First-principles data

1. La2ZnCdSi2 (C2): GGA-PBEsol density of states within about 0.4 eV of the Fermi level 0.656 states/eV per atom
2. As1 C2 In1 Ta4 (P-6m2, No. 187), point defect Sb(As), on 1 of 4 sublattice sites: GGA-PBEsol density of states within about 0.4 eV of the Fermi level 0.380 states/eV per atom
3. Ag1 Au1 Cu1 Mg3 Y3 (P3, No. 143), point defect B(i)^0, calculated in a cell of 27 atoms: r²SCAN density of states within about 0.4 eV of the Fermi level 0.694 states/eV per atom
4. Ga2 Sc3 Zn7 (C2/m, No. 12): GGA-PBEsol density of states within about 0.4 eV of the Fermi level 0.619 states/eV per atom, shear modulus (Hill average) 50.06 GPa, Young's modulus (Hill average) 127.0 GPa, Poisson's ratio (Hill average) 0.269, longitudinal speed of sound in a polycrystal 5.015 km/s, transverse speed of sound in a polycrystal 2.821 km/s
5. VGe2O6 (C2/c): GGA-PBEsol density of states within about 0.4 eV of the Fermi level 0.346 states/eV per atom, spin polarisation near the Fermi level 97.72 %, shear modulus (Hill average) 39.95 GPa, Young's modulus (Hill average) 104.8 GPa, largest spin moment on one atom 0.813 μB, Poisson's ratio (Hill average) 0.312
6. ScAlGe (I4/mmm): GGA-PBEsol density of states within about 0.4 eV of the Fermi level 0.407 states/eV per atom
7. Au1 Nb1 Ru1 (Cmcm, No. 63), point defect Vac(Nb)^0, calculated in a cell of 36 atoms: HSE density of states within about 0.4 eV of the Fermi level 0.350 states/eV per atom
8. L12 trinickel silicide, point defect Pb(Si), on 1 of 8 sublattice sites: HSE density of states within about 0.4 eV of the Fermi level 0.432 states/eV per atom
9. D019 Fe3Ga, point defect Ag(Fe), with 8.33% silver: r²SCAN density of states within about 0.4 eV of the Fermi level 0.602 states/eV per atom, spin polarisation near the Fermi level -42.02 %, net spin moment of the cell 28.39 μB, largest spin moment on one atom 2.784 μB
10. Bi1 Ga2 Sn2 (I4/mmm, No. 139): DFT-LDA density of states within about 0.4 eV of the Fermi level 0.538 states/eV per atom
11. Cd3 Mg1 O4 (Pmmm, No. 47): GGA-PBEsol density of states within about 0.4 eV of the Fermi level 0.133 states/eV per atom, shear modulus (Hill average) 58.16 GPa, Young's modulus (Hill average) 154.2 GPa, Poisson's ratio (Hill average) 0.326, longitudinal speed of sound in a polycrystal 5.591 km/s, transverse speed of sound in a polycrystal 2.840 km/s
12. Cu2 Ge1 S1 Te3 Zn1 (Cm, No. 8), point defect Au(Zn), on 1 of 4 sublattice sites: GGA-PBEsol density of states within about 0.4 eV of the Fermi level 0.249 states/eV per atom